Computed values

GaAlGe, (110) film, about 11 Å thick (on the ordered crystal's own axes), with In for the outermost Al
functional: DFT-r2SCAN
work function: 4.24 eV

WMo<sub>2</sub>Ge<sub>4</sub>Si<sub>2</sub> (110) in No. 42, 8.0 Å film
functional: r2SCAN+SOC
work function: 4.75 eV

HfCoAl<sub>2</sub> (001) in No. 63, 9.9 Å film
functional: DFT-PBEsol
work function: 3.94 eV

PtTa2S4Se2, Br substituting for Se in a sheet, 1 in 10
functional: DFT-HSE06
remark: doubtful
work function: 5.25 eV

Ti<sub>3</sub>VCN<sub>3</sub> (11-20) in No. 160, 5.9 Å film
functional: DFT-HSE06
work function: 3.54 eV

Zr<sub>3</sub>SiO (100) in No. 63, 3.5 Å film
functional: r2SCAN+SOC
work function: 3.33 eV

MgAg2Cu, (110) film, about 11 Å thick
functional: DFT-r2SCAN
work function: 4.29 eV

LaCu3Ge2 in P63/mmc, (10-10) surface, 10.6 Å film
functional: vdW-DF3-opt1
work function: 4.46 eV

Hf<sub>5</sub>MnSb<sub>2</sub> (101) in No. 140, 7.3 Å film
functional: DFT-PBEsol
work function: 3.71 eV

Hf<sub>2</sub>ZnC, slab model of the (10-10) surface, about 8 Å thick (on the ordered crystal's own axes), with In for the outermost Zn
functional: DFT-PBEsol
work function: 4.03 eV

MgLa<sub>3</sub>Al (001) in No. 63, 5.4 Å film
functional: BLYP
work function: 1.98 eV

K<sub>2</sub>NiCl<sub>4</sub> (001) in No. 139, 15.0 Å film
functional: PBEsol+SOC
remark: doubtful
work function: 4.45 eV

BaSrPtSi in R3m, (11-20) surface, 4.3 Å film
functional: r2SCAN+SOC
work function: 2.58 eV

NbW4Mo2 in Fmm2, (100) surface, 7.9 Å film
functional: r2SCAN+SOC
work function: 4.09 eV

GeSi8C in R3m, (11-20) surface, 5.6 Å film
functional: DFT-PBEsol
work function: 4.96 eV

RuRh4Pt4 in I4/mmm, (100) surface, 4.1 Å film
functional: DFT-HSE06
work function: 4.51 eV

AuBi<sub>2</sub>As, slab model of the (11-20) surface, about 10 Å thick (on the ordered crystal's own axes), with Ni for the outermost Au
functional: DFT-r2SCAN
work function: 4.48 eV

AgInSn in R3m, (11-20) surface, 8.4 Å film
functional: r2SCAN+SOC
work function: 4.15 eV

CePd2Si2, (100) film, about 8 Å thick, with Sr for the outermost Ce
functional: DFT-PBEsol
work function: 3.74 eV

NaOsO3 in Pnma, (100) surface, 10.7 Å film
functional: TASK
work function: 5.04 eV

SiAs, neutral As-on-Si antisite (site 2 of 3) in a sheet, 36-atom cell
functional: DFT-HSE06
work function: 4.19 eV

Sc<sub>2</sub>Co<sub>2</sub>Zn, slab model of the (100) surface, about 10 Å thick (on the ordered crystal's own axes), with Fe for the outermost Co
functional: DFT-PBEsol
work function: 4.00 eV

Nb5Ga3, (101) film, about 11 Å thick, with W for the outermost Nb
functional: DFT-PBEsol
work function: 4.44 eV

Mg<sub>2</sub>ScSn<sub>3</sub> (100) in No. 65, 6.7 Å film
functional: DFT-r2SCAN
work function: 4.06 eV

SrCa<sub>2</sub>Zn<sub>3</sub> (110) in No. 123, 5.2 Å film
functional: DFT-r2SCAN
work function: 2.94 eV

PtPdSi<sub>4</sub> (11-20) in No. 166, 6.1 Å film
functional: DFT-r2SCAN
work function: 5.06 eV

Sc<sub>6</sub>FeZn<sub>5</sub> (001) in No. 71, 6.9 Å film
functional: DFT-HSE06
work function: 3.84 eV

Hf<sub>3</sub>TaMn<sub>4</sub> (110) in No. 123, 10.9 Å film
functional: DFT (LDA)
work function: 4.17 eV

Sc3Te4 in C2/m, (110) surface, 11.6 Å film
functional: DFT-r2SCAN
work function: 4.17 eV

SrRhZn (100) in No. 129, 11.2 Å film
functional: DFT-r2SCAN
work function: 2.93 eV

IrCuZnGa in I-4m2, (100) surface, 3.8 Å film
functional: DFT-PBEsol
remark: doubtful
work function: 4.34 eV

IrCo<sub>4</sub>Al<sub>5</sub> (110) in No. 123, 8.1 Å film
functional: vdW-DF3-opt1
work function: 5.12 eV